Calculated properties

We ran HSE on LaPt2ZnSi (P4/nmm) (remark: doubtful: it includes the strain energy of another functional's geometry) and found that its formation energy from the elements is -1.09 eV per atom.